Compound; Space group; Case; Functional; Remark; Result
Sn3InIr; Pmma, #51; -; r²SCAN; -; DOS at the Fermi level 0.44 per eV per atom
NaAcTe2O6; C2/c, #15; -; r²SCAN; -; "Ac 6d orbital occupancy per atom 1.0; occupied Ac 6d band center relative to the valence band maximum -2.96 eV; Ac 5f orbital occupancy per atom 0.4; occupied Ac 5f band center relative to the valence band maximum -2.46 eV; Te 5s orbital occupancy per atom 1.3; occupied Te 5s band center relative to the valence band maximum -8.09 eV"
PbPd2Sr2; C2/c, #15; -; r²SCAN; -; "bare plasma frequency ωpl 2.67 eV; root mean square (RMS) electron velocity on the Fermi surface 3.35 ×10⁵ m/s; product of electrical resistivity ρ and carrier mean free path λ 25.5 ×10⁻¹⁶ Ω m²; minimum plasma frequency 2.41 eV; largest principal value of ωp 3.11 eV; electrical resistivity times electron mean free path (ρ·λ) for transport along the best axis 21.6 ×10⁻¹⁶ Ω m²"
Mo2EuFrO8; P-3m1, #164; 151Eu Mössbauer resonance; r²SCAN; -; isomeric shift of Eu referred to EuF3 2.2 mm/s
Ru2CoLa2; Immm, #71; -; r²SCAN; -; "La 5d orbital occupancy per atom 2.2; EF-referenced center of mass of the occupied La 5d partial DOS -2.18 eV; La 4f orbital occupancy per atom 0.2; EF-referenced center of mass of the occupied La 4f partial DOS -1.59 eV; Co 3d orbital occupancy per atom 7.6; EF-referenced center of mass of the occupied Co 3d partial DOS -2.84 eV"
InRb3P2; P-1, #2; -; r²SCAN+rVV10; -; "second-order elastic constant C24 -1.8 GPa; second-order elastic constant C25 0.7 GPa; second-order elastic constant C26 1.6 GPa; second-order elastic constant C34 2.1 GPa; second-order elastic constant C35 0.8 GPa; second-order elastic constant C36 -0.2 GPa"
Sn2P2O12S; Cc, #9; -; r²SCAN; -; "electron density-of-states effective mass 0.55 m0; effective density of states in the conduction band at room temperature 1e+19 cm⁻³; splitting between the lowest and second-lowest conduction bands 0.72 eV; hole mass 4.3 m0; mdh* 4.8 m0; effective DOS Nv (T = 300 K) 2.6e+20 cm⁻³"
ZrRh4Sn6; I-42m; -; r²SCAN; -; "absorption cross section per unit volume of a small sphere in water from 400 to 700 nm 11 μm²/μm³; absorption cross section per unit volume of a small sphere in water from 700 to 1350 nm 5.7 μm²/μm³"
Np3CaK4O12; Im-3m, #229; -; r²SCAN+U; -; "EFG tensor eigenvalue Vzz for K 0.65 ×10²¹ V/m²; (Vxx − Vyy)/Vzz at the K site 0.00; K NQCC (absolute value) 0.948 MHz; highest zero-field quadrupole resonance frequency of the K nuclei 0.474 MHz; EFG tensor eigenvalue Vzz for Ca 0.00 ×10²¹ V/m²"
Ga2O3; R-3, #148; -; r²SCAN; -; "Ga 4s orbital occupancy per atom 0.5; occupied Ga 4s band center relative to the valence band maximum -5.35 eV; Ga 4p orbital occupancy per atom 0.7; occupied Ga 4p band center relative to the valence band maximum -3.26 eV; O 2p orbital occupancy per atom 4.9; occupied O 2p band center relative to the valence band maximum -2.15 eV"
Au2CuLa2; C2/m, #12; -; r²SCAN; metallic, and in good metals electrons carry most of the heat; "K/G 4.79; longitudinal wave velocity 2.87 km s⁻¹; transverse wave speed cT 1.16 km s⁻¹; average sound velocity 1.31 km s⁻¹; θD 134 K; minimum phonon thermal conductivity 0.34 W m-1 K-1"
LaRuZn2; Pnma; -; r²SCAN; -; formation energy -0.37 eV atom⁻¹
PaY2Rb2S6; C2/m, #12; -; r²SCAN+rVV10; -; "electron effective mass m* along a direction tilted 7° from the reciprocal axis a* 1.5 m0; electron effective mass along the b axis 1.5 m0; electron effective mass at 7° from the c axis 1.6 m0"
BiTl2KBr6; R3, #146; -; r²SCAN+rVV10; -; atomic volume 37.2 Å³ per atom
Al5Pt3Ca; Cmcm, #63; -; r²SCAN; -; "average atomic basin volume of calcium from Bader analysis 15.3 Å^3; average atomic basin volume of platinum from Bader analysis 37.8 Å^3; average atomic basin volume of aluminum from Bader analysis 7.2 Å^3"
SnFe2MnN; P4/mmm, #123; -; r²SCAN; -; "N_3d(EF) of Mn in states/(eV·Mn atom) 0.44; N_3d(EF) of Fe in states/(eV·Fe atom) 0.62; N_5s(EF) of Sn in states/(eV·Sn atom) 0.010; N_5p(EF) of Sn in states/(eV·Sn atom) 0.19; N_2p(EF) of N in states/(eV·N atom) 0.064"
RuCdKCl6; P312, #149; -; r²SCAN+rVV10; -; "me* (∥ ab) 6.4 m0; electron effective mass along the c axis 43 m0"
MgH2S2O8; P21/c, #14; -; r²SCAN shifted to the HSE06 gap; -; "index of refraction at 589 nm for light polarized 8° from the c-axis 1.53; refractive index along the b axis at 589 nm 1.56; index of refraction at 589 nm approximately perpendicular to the bc-plane 1.56"
Sn2BaBrF5; P4/nmm, #129; -; r²SCAN shifted to the HSE06 gap; -; "static index of refraction (electronic only) 1.99; ion-clamped dielectric constant 3.94; refractive index at 589 nm 2.06; Δn(λ → ∞) 0.080; birefringence (λ = 589 nm) 0.103; Abbe value 18"
Ir2WTi3; Cmmm, #65; -; r²SCAN; -; "N_3d(EF) of Ti in states/(eV·Ti atom) 0.27; N_5d(EF) of W in states/(eV·W atom) 0.26; N_5d(EF) of Ir in states/(eV·Ir atom) 0.35"
Au2Ag2Mg7; Imm2, #44; -; r²SCAN; -; "450 nm reflectance 70 %; 550 nm reflectance 72 %; 633 nm reflectance 71 %; 650 nm reflectance 72 %"
Pt3La3Ca; R-3, #148; -; r²SCAN; -; "La 5d orbital occupancy per atom 2.1; EF-referenced center of mass of the occupied La 5d partial DOS -2.43 eV; La 4f orbital occupancy per atom 0.2; EF-referenced center of mass of the occupied La 4f partial DOS -2.66 eV; Pt 5d orbital occupancy per atom 9.0; EF-referenced center of mass of the occupied Pt 5d partial DOS -3.48 eV"
KAgMoCl6; P-31c; -; r²SCAN+U+rVV10; -; "me* (∥ ab) 1.0 m0; electron effective mass along the c axis 3.0 m0"
C18H10FeN6Ni; Pnnm, #58; -; r²SCAN+rVV10; -; "N 2p orbital occupancy per atom 3.5; occupied N 2p band center relative to the valence band maximum -5.10 eV; H 1s orbital occupancy per atom 0.6; occupied H 1s band center relative to the valence band maximum -7.21 eV"
AgBa4Ge; C2/c, #15; -; r²SCAN; -; site-projected magnetic moment of Ag 0.06 Bohr magnetons
Al2Ca3Ge2; Immm, #71; -; r²SCAN; -; "second-order elastic constant C11 133 GPa; second-order elastic constant C12 18.4 GPa; second-order elastic constant C13 26.1 GPa; second-order elastic constant C22 81.4 GPa; second-order elastic constant C23 23.9 GPa; second-order elastic constant C33 117 GPa"
Sr6Co3FeO12; C2; -; r²SCAN+U; elastically unstable; "second-order elastic constant C11 189 GPa; second-order elastic constant C12 64.4 GPa; second-order elastic constant C13 88.2 GPa; second-order elastic constant C22 219 GPa; second-order elastic constant C23 66.9 GPa; second-order elastic constant C33 206 GPa"
SnPdIrZr; F-43m, #216; -; r²SCAN; -; "imaginary part of the interband dielectric function at 3 eV 17; imaginary part of the interband dielectric function at 5 eV 13"
Mo3KCsO10; P-1, #2; -; r²SCAN; -; "average Bader charge of Cs 0.92 e; average Bader charge of K 0.90 e; average Bader charge of Mo 2.77 e; average Bader charge of O -1.01 e"
SnPd2Y; P63/mmc, #194; 119Sn Mössbauer resonance; r²SCAN; -; "Sn Mössbauer shift δ (w.r.t. CaSnO3 or SnO2) 1.63 mm/s; tin quadrupole splitting Δ -1.38 mm/s; EFG tensor eigenvalue Vzz for Sn 16.6 ×10²¹ V/m²; (Vxx − Vyy)/Vzz at the Sn site 0.00"
YbBaAsBr; R3m, #160; -; r²SCAN+rVV10; -; formation energy -1.78 eV atom⁻¹
VCaF5; P21/c, #14; -; r²SCAN+U; -; "K/G 1.93; longitudinal wave velocity 5.53 km s⁻¹; transverse wave speed cT 3.06 km s⁻¹; average sound velocity 3.41 km s⁻¹; θD 420 K; minimum phonon thermal conductivity 1.1 W m-1 K-1"